Calculated properties

## wurtzite AlN (P63mc), O on N's site next to Sc on Al's site, charge 0, spin 1/2, about C1 symmetry, nucleus: O with 3 Al at 1.84 to 1.96 Å and 1 Sc at 2.14 Å, part of the defect, 2.14 Å from the atom with the most spin
HSE06 hybrid DFT results
principal ¹⁷O hyperfine value (smallest in size): -55.7 MHz
principal ¹⁷O hyperfine value (middle in size): -56.0 MHz
principal ¹⁷O hyperfine value (largest in size): -77.6 MHz
core-polarization part of the isotropic ¹⁷O hyperfine coupling: 4.19 MHz

## As monovacancy near the interface of Al2O3-capped, In-terminated InAs(001), 8.2 Å into the InAs from interface 2, the lower cation-terminated (001) face of InAs against Al2O3, at a site bonded to 4 In
r2SCAN meta-GGA results
remark: one site in one model; one charge is only metastable; includes a wider rearrangement of the stack; a charge may be bound only by the small cell; the same calculation in HSE06 missed its lab check
transition level above valence band of InAs (-2/-3): 0.91 eV

## amorphous SiO2 with 4.1 OH per nm², reaction O-H* + O-Ga(NMe2)2* → (O)2Ga(NMe2)* + HNMe2 (later ligand exchange; following O-H* + Ga(NMe2)3 → O-Ga(NMe2)2* + HNMe2; the grafted Ga is bonded to one O and one OH of the surface), 1.45 nm² cell
r2SCAN+rVV10 results
remark: one patch of a glass that a learned potential made; the starting surface has a lower form
zero-point correction to the activation barrier (from the start of the path): -0.05 eV
zero-point correction to the reaction energy (to the separated products): -0.03 eV

## Al on Si's site near the interface of SiO2 on Si0.75Ge0.25(001) strained to Si, 1.3 Å into the amorphous SiO2 from interface 1, at a site bonded to 4 O
r2SCAN meta-GGA results
remark: one site in one model; shallow levels aren't counted
stable charge across the gap of Si0.75Ge0.25: -1 e

## gas-phase ion-pair formation e⁻ + BPhCl2 → BPhCl⁺ + Cl⁻ + e⁻
CCSD(T)//ωB97X-D3(BJ) results
remark: not checked against measurements
thermochemical threshold energy at 0 K: 8.07 eV

## cyclo[CH2CH2CH2CH2CH2]* → cyclo[CH2CH2CH2CH2CH]* + H* on Rh(100)
harmonic transition-state theory on r2SCAN+rVV10//rev-vdW-DF2 results
remark: the same calculation in rev-vdW-DF2 missed its lab check on barriers
log10 of the forward rate constant in s⁻¹ (200 °C): 9.4
log10 of the forward rate constant in s⁻¹ (300 °C): 10.0
log10 of the forward rate constant in s⁻¹ (400 °C): 10.4
log10 of the backward rate constant in s⁻¹ (300 °C, per site at unit coverages): 6.8
log10 of the reaction probability per collision from the gas (300 °C): 0.0

## clean Ru(0001) surface, C atom (bonded to 3 H and Si; one of 3 alike) of intact adsorbed SiMe3(NEt2), coverage 0.99 per nm²
RPBE ΔSCF on r2SCAN+rVV10 geometries results
remark: not checked against measurements; the hole is probably overscreened in this small cell; a charge-transfer final state, so the main line may lie higher
core-level C 1s binding-energy shift (relative to C bonded to 3 H and Si in gaseous SiMe3(NEt2), after adding the adsorbate-free surface's work function): 0.34 eV

## GaN(0001) with H background coverage around the reaction site, reaction N2H4(g) + CH3* → N2H3* + CH4(g) (exchange with a surface group; the molecule's H atom bonds to the surface group's C atom, and the rest of the molecule stays on the surface) at a surface Ga atom, H on three top atoms in four, a neighbouring Ga bears H, 1.05 nm² cell
transition-state theory on rev-vdW-DF2//r2SCAN+rVV10 results
remark: not checked against measurements
log10 of the rate of crossing the barrier in s⁻¹ (from the gas at 1 Torr, per free site, 700 °C): 3.9
log10 of the rate of crossing the barrier in s⁻¹ (from the gas at 1 Torr, per free site, 900 °C): 3.3
log10 of the rate of crossing the barrier in s⁻¹ (from the gas at 1 Torr, per free site, 1100 °C): 3.0
log10 of the rate constant of crossing the barrier in s⁻¹ (from the adsorbed state, 700 °C): 6.4
log10 of the rate constant of crossing the barrier in s⁻¹ (from the adsorbed state, 900 °C): 7.6
log10 of the rate constant of crossing the barrier in s⁻¹ (from the adsorbed state, 1100 °C): 8.4

## single In adatom on the Re(0001) surface
r2SCAN+rVV10 results
remark: this method missed its lab check on metal adatoms
adsorption energy from the free atom (negative if bound): -3.372 eV

## W (Im-3m), kink in the step along [-111] on the (211) surface, unreconstructed, from the vicinal (15 7 10) surface with kinks 8.2 Å apart and terraces 11.7 Å wide, mean over the W atoms with 12 neighbours within 3.28 Å
DFT (PBEsol) results
outward displacement from the bulk site (normal to the vicinal surface): 0.03 Å
mean change in its bond lengths from the bulk: -0.8 %
centre of its occupied d states (relative to the Fermi level): -2.69 eV

## C diffusion along the coincidence interface of Ir(111) with bcc Ta(110), matched at 6:5 surface cells, rotated by 19.5°, Ta strained by 0.8% and -1.3%
r2SCAN meta-GGA results
remark: this method missed its lab check; an idealized interface; the defect probably lies lower away from the interface; a lower state lies just beyond the searched zone
energy of the interstitial C above the most stable state of C there: 0.00 eV

## gaseous WCl5(OEt), name: pentachloro(ethoxo)tungsten
binary-encounter-Bethe (BEB) theory on Hartree-Fock orbitals with an ωB97M-V threshold results
remark: not checked against measurements
total electron-impact ionization cross section at 12 eV: 0.341 Å²
total electron-impact ionization cross section at 15 eV: 2.46 Å²

## reaction Cu(hfac)(vtms)(g) + 7/2 N2O(g) → Cu(s) + vtms(g) + 5/4 CF4(g) + 7/4 CO2(g) + 2 CO(g) + 7/2 N2(g) + HF(g), hfac: hexafluoroacetylacetonate, vtms: vinyltrimethylsilane, SiC5H12
rev-vdW-DF2 results
remark: this method missed its lab check, putting depositions too far uphill
electronic reaction energy: -7.12 eV
reaction free energy with each gas at 1 bar (200 °C): -12.00 eV
reaction free energy with each gas at 1 bar (300 °C): -12.92 eV
reaction free energy with each gas at 1 bar (400 °C): -13.84 eV

## cyclo[C(CH2CH3)(SiH2)CHCHCHCH]* on Co/Si-terminated CoSi2(110)
rev-vdW-DF2 results
remark: this method missed its lab check
formation energy (against CH4(g), SiH4(g) and H2(g)): 5.32 eV

## adsorbed Ir monomer at a type-B step (triangular microfacet) on Pt(111)
transition-state theory on r2SCAN+rVV10 with PBEsol's prefactor results
remark: this method missed its lab check on barriers; functionals disagree on its spin; the slab's magnetism may be an artefact
rate per path of hopping on the terrace (25 °C): 1.6e+07 s⁻¹
rate per path of hopping on the terrace (100 °C): 1.7e+08 s⁻¹
rate per path of hopping on the terrace (250 °C): 2.7e+09 s⁻¹
rate per path of hopping on the terrace (400 °C): 1.2e+10 s⁻¹

## amorphous In-Ga-O with In:Ga = 3:1, O atom (bonded to 3 In; 3.04 Å from the defect) at an O vacancy (charge 0; the missing O was bonded to 3 In; nearest metals In at 1.6 Å, In at 2.2 Å, In at 2.6 Å, In at 2.8 Å and Ga at 3.0 Å)
r2SCAN meta-GGA results
remark: such values missed their lab check; a learned potential made the glass
quadrupole coupling C_Q of ¹⁷O: 4.63 MHz
field-gradient asymmetry η: 0.24